Computed values

compound	symmetry	system	functional	maximum first-shell bond length around yttrium [Å]	mean strain normal to the load axis [%]
YAl2N3	Cmc21	-1% uniaxial strain along [010]	DFT-PBEsol	2.396	0.347